BaLa2ZnS5 [I4/mcm] / r²SCAN / rms displacement along one axis at 298 K (Ba) 0.113 Å / rms displacement along one axis at 298 K (La) 0.087 Å / rms displacement along one axis at 298 K (Zn) 0.096 Å / rms displacement along one axis at 298 K (S) 0.104 Å
orthorhombic BaBiClO6Se2 [Cmc21, orthorhombic] / r²SCAN (remark: signs depend on the cell's orientation) / ions' part of the Pockels coefficient (r33) -6.06 pm/V / ions' part of the Pockels coefficient (r51) -6.45 pm/V / ions' part of the Pockels coefficient (r42) -2.01 pm/V / ions' part of the Pockels coefficient (r23) -0.26 pm/V / ions' part of the Pockels coefficient (r13) -0.47 pm/V
rocksalt HfN [Fm-3m, cubic] / r²SCAN (remark: without LO-TO splitting) / top optical phonon 492 cm-1
GeSi7 [P-43m] / r²SCAN / mean linear thermal expansion (1000 K) 4.7 ppm/K / mean linear thermal expansion (1300 K) 4.8 ppm/K
hexagonal MoTe2 [P-6m2, hexagonal], conduction-band electrons / r2SCAN + SOC (remark: The undoped crystal's own electrons and holes change the coefficient by 10 μV/K or more up to 10¹⁹ per cm³ at 900 K, and the second set's often at heavier doping and lower temperature too. Those values hang on the gap, and on giving electrons and holes the same relaxation time. r2SCAN usually makes a gap too narrow. HSE06 gives these bands a gap of 1.17 eV) / Seebeck coefficient at 900 K (doping 1e+18 per cm³) -326 μV/K / Seebeck coefficient at 900 K (doping 1e+19 per cm³) -549 μV/K / Seebeck coefficient at 900 K (doping 1e+20 per cm³) -375 μV/K / Seebeck coefficient at 900 K (doping 1e+21 per cm³) -185 μV/K
monoclinic Ag3S2SbSe2 [C2, monoclinic] / HSE06 + SOC / undoped Seebeck coefficient (600 K) -437 μV/K / undoped Seebeck coefficient (900 K) -339 μV/K
SiSe [Imma] / HSE / electronic permittivity 6.10 / refractive index 2.47 / birefringence 0.532 / reflectance below the gap 0.179 / electronic polarisability 7.90 Å³ per formula unit
rhombohedral Ga2N3Ti5 [R-3m, rhombohedral] / r²SCAN / nearest neighbours (Ti–N) 2.06 Å / nearest neighbours (Ga–Ti) 2.76 Å
orthorhombic CCsNS [Pnma, orthorhombic], conduction-band electrons / r2SCAN + SOC / Seebeck coefficient at 600 K (doping 1e+18 per cm³) -702 μV/K / Seebeck coefficient at 600 K (doping 1e+19 per cm³) -504 μV/K / Seebeck coefficient at 600 K (doping 1e+20 per cm³) -307 μV/K / Seebeck coefficient at 600 K (doping 1e+21 per cm³) -125 μV/K
monoclinic Ca5SnTe6 [C2/m, monoclinic], mobile holes (h⁺) / r2SCAN + SOC / Seebeck coefficient at 300 K (doping 1e+18 per cm³) 636 μV/K / Seebeck coefficient at 300 K (doping 1e+19 per cm³) 439 μV/K / Seebeck coefficient at 300 K (doping 1e+20 per cm³) 250 μV/K / Seebeck coefficient at 300 K (doping 1e+21 per cm³) 92 μV/K
orthorhombic Bi2MgNa2Sr [Pmc21, orthorhombic] / r2SCAN+rVV10 (remark: without LO-TO splitting) / top optical phonon 227 cm-1
orthorhombic AsCaPSrZn [Cmc21, orthorhombic], at a temperature of 600 K / r²SCAN / median free path (heat carriers) 15 nm / median speed (heat carriers) 2.5 km/s / median lifetime (heat carriers) 4.8 ps
monoclinic BaF6Ge2 [C2/c, monoclinic], mobile holes (h⁺) / r2SCAN + SOC / Seebeck coefficient at 600 K (doping 1e+18 per cm³) 708 μV/K / Seebeck coefficient at 600 K (doping 1e+19 per cm³) 509 μV/K / Seebeck coefficient at 600 K (doping 1e+20 per cm³) 313 μV/K / Seebeck coefficient at 600 K (doping 1e+21 per cm³) 129 μV/K
alpha-CTa2 [P-3m1, trigonal] / r²SCAN / plasma energy 3.8 eV / root mean square Fermi speed 0.61 ×10⁶ m/s / states of both spins at Fermi level 0.21 per eV per atom / electron phonon coupling lambda 0.19 / transport electron phonon coupling 0.20 / phonon energy below which half of the transport coupling lies 19 meV
SrBiO3 [R3] / r²SCAN (remark: signs depend on the cell's orientation) / piezoelectric strain coefficient (d11) -4.8 pC/N / piezoelectric strain coefficient (d14) 7.3 pC/N / piezoelectric strain coefficient (d15) -0.5 pC/N / piezoelectric strain coefficient (d22) 16.7 pC/N / piezoelectric strain coefficient (d31) 0.8 pC/N / piezoelectric strain coefficient (d33) 3.6 pC/N
rhombohedral CoO6ScSr3 [R-3c, rhombohedral], at a temperature of 600 K / r2SCAN+U / median speed (heat carriers along the worst direction) 2.7 km/s / median lifetime (heat carriers along the worst direction) 4.3 ps
B2 OsTi, mobile holes (h⁺) / r2SCAN + SOC (remark: The undoped crystal's own electrons and holes change the coefficient by 10 μV/K or more up to 10²¹ per cm³ at 300 K, up to 10²¹ at 600 K and up to 10²¹ at 900 K, and the second set's often at heavier doping and lower temperature too. Those values hang on the overlap, and on giving electrons and holes the same relaxation time. HSE06 gives these bands no gap) / highest power factor over relaxation time (300 K) 0.52 ×10¹⁰ W/(m K² s) / highest power factor over relaxation time (600 K) 2.2 ×10¹⁰ W/(m K² s) / highest power factor over relaxation time (900 K) 4.7 ×10¹⁰ W/(m K² s)
Ca4PtO6 [R-3c] / r²SCAN / energy above hull 5 meV/atom / cohesive energy 5.40 eV/atom / density 5.34 g/cm³ / formation energy with spin-orbit coupling -2.586 eV/atom
MgNiO4Si olivine, at a temperature of 300 K / r2SCAN+U / lattice thermal conductivity (a) 6.7 W/(m K) / lattice thermal conductivity (b) 13 W/(m K) / lattice thermal conductivity (c) 14 W/(m K)
hexagonal AlSe [P-6m2, hexagonal], at a temperature of 600 K / r2SCAN+rVV10 / lattice thermal conductivity 11 W/(m K) / isotopically pure lattice thermal conductivity 11 W/(m K) / lattice thermal conductivity in 100 nm grains 6.7 W/(m K) / lattice thermal diffusivity 6.7 mm²/s / isochoric heat capacity 1.61 MJ/(m³ K) / heat capacity weighted anharmonic linewidth percent of frequency 1.5
orthorhombic NbPd2Sn2Y [Pmn21, orthorhombic] / HSE06 + SOC / undoped conductivity over relaxation time (300 K) 5e-05 ×10¹⁸ per Ω m s / undoped conductivity over relaxation time (600 K) 0.033 ×10¹⁸ per Ω m s / undoped conductivity over relaxation time (900 K) 0.38 ×10¹⁸ per Ω m s
orthorhombic Cl5PrRb2 [Pnma, orthorhombic] / r2SCAN+rVV10 / rms displacement at 298 K (Cl, a) 0.156 Å / rms displacement at 298 K (Cl, b) 0.136 Å / rms displacement at 298 K (Cl, c) 0.141 Å
triclinic As2IrSi3 [P1, triclinic], at a temperature of 600 K / r²SCAN / lattice thermal conductivity 8.1 W/(m K) / isotopically pure lattice thermal conductivity 8.2 W/(m K) / lattice thermal conductivity in 100 nm grains 4.6 W/(m K) / lattice thermal diffusivity 3.7 mm²/s / isochoric heat capacity 2.20 MJ/(m³ K) / heat capacity weighted anharmonic linewidth percent of frequency 0.98
monoclinic F6GePt [C2/m, monoclinic] / r2SCAN+rVV10 (remark: without LO-TO splitting) / top optical phonon 755 cm-1
orthorhombic K2O2Sn [P212121, orthorhombic], mobile holes (h⁺) / HSE06 + SOC / highest power factor over relaxation time (300 K) 4.9 ×10¹⁰ W/(m K² s) / highest power factor over relaxation time (600 K) 10 ×10¹⁰ W/(m K² s) / highest power factor over relaxation time (900 K) 13 ×10¹⁰ W/(m K² s)
monoclinic C4H6CoO6 [P21/c, monoclinic] / r2SCAN+U+rVV10 and HSE06 / static permittivity 4.2
Ba2ZnSb2 [Cmc21], at 300 K / r2SCAN+rVV10 / cubic forces at classical thermal displacements percent of harmonic 20 / four phonon percent of heat carrying phonons scattering 9 / tunnelling percent of conductivity 17
monoclinic NaZn(CO3)(OH) [Pc, monoclinic] / r²SCAN (remark: signs depend on the cell's orientation) / second-harmonic coefficient (d32) -1.81 pm/V / second-harmonic coefficient (d33) 1.39 pm/V / second-harmonic coefficient (d13) -0.55 pm/V / second-harmonic coefficient (d11) -0.32 pm/V / second-harmonic coefficient (d12) -0.06 pm/V / second-harmonic coefficient (d31) 0.01 pm/V
tetragonal ordered BeTe0.5Se0.5 [P-4m2, tetragonal], at a temperature of 300 K / r²SCAN / frequency below which heat is carried (50%) 78 cm-1 / frequency below which heat is carried (90%) 143 cm-1
monoclinic As3O9Y [Cc, monoclinic] / r²SCAN / elastic constant (C11) 75.8 GPa / elastic constant (C12) 23.4 GPa / elastic constant (C13) 13.0 GPa / elastic constant (C22) 56.2 GPa / elastic constant (C23) 21.0 GPa / elastic constant (C33) 39.7 GPa
hexagonal AgGeLa3S7 [P63, hexagonal], mobile holes (h⁺) / HSE06 + SOC / Seebeck coefficient at 600 K (doping 1e+18 per cm³) 672 μV/K / Seebeck coefficient at 600 K (doping 1e+19 per cm³) 474 μV/K / Seebeck coefficient at 600 K (doping 1e+20 per cm³) 281 μV/K / Seebeck coefficient at 600 K (doping 1e+21 per cm³) 107 μV/K
monoclinic O7Sc2Ti2 [C2/m, monoclinic] / r²SCAN / electronic permittivity 4.28 / ionic permittivity 10.8 / refractive index 2.07 / birefringence 0.093 / reflectance below the gap 0.121 / electronic polarisability 17.9 Å³ per formula unit